Computed values

Q: What does r²SCAN give for LaAuCuGa2 (P4/nmm) (+1% biaxial strain in the (001) plane, other dimensions held)?
A: The average distance from each atom to its closest neighbor is 2.666 Å, the smallest first-neighbour distance of copper is 2.425 Å and the longest Cu bond length in the first coordination shell is 2.514 Å.

Task: estimate the PBEsol result for La7YO12 (Pm) (+1.6% biaxial strain in the (001) plane, other dimensions held).
Answer: E(ε) − E(0) 5.712 meV atom⁻¹ and direction-averaged in-plane stress σip (positive for tension) 3.782 GPa

Task: estimate the PBEsol result for tetragonal MgLa₂BaS₅ (I4/mcm) (-1% uniaxial deformation along [110]).
Answer: volume per atom 23.8 Å^3/atom

Task: estimate the r2SCAN+D3(BJ) result for monoclinic Mo₃TaSe₆Te₂ (Cm).
Answer: avg. NN distance at the Ta site (6 neighbors) 2.660 Å

Q: What does LAK give for orthorhombic FePdCo₄ (Pmm2) (remark: doubtful: it includes the strain energy of another functional's geometry)?
A: The ΔEf is 0.06 eV per atom.

Task: estimate the r2SCAN+rVV10 result for C14H24Sn2 (C2/m) (remark: doubtful).
Answer: hole effective mass (harmonic mean over directions) 2.432 m0

Q: What does r²SCAN give for monoclinic CoCaGe (C2/m) (under an applied pressure of 6 GPa)?
A: The electronic density of states near the Fermi level (within about 0.2 eV) is 0.595 states/eV per atom, the polycrystalline shear modulus in the Voigt-Reuss-Hill approximation is 39.38 GPa, the E_VRH is 100.1 GPa, the relative enthalpy ΔH vs. the P4/nmm polymorph is 116.5 meV atom⁻¹, the VRH Poisson's ratio is 0.271 and the polycrystalline longitudinal sound velocity is 4.878 km s⁻¹.

Q: What does MACE-MPA-0 (machine-learned potential) give for orthorhombic Al₃Fe₃Mn₂ (Pmmm) (remark: doubtful: it relaxed to a cell whose proportions differ from the given one's by over 8%)?
A: The polycrystalline shear modulus in the Voigt-Reuss-Hill approximation is 58.21 GPa, the E_VRH is 150.0 GPa, the VRH Poisson's ratio is 0.288, the polycrystalline longitudinal sound velocity is 5.718 km s⁻¹, the transverse sound velocity vt of the polycrystalline aggregate is 3.119 km s⁻¹ and the Debye temperature from elastic wave velocities is 447.1 K.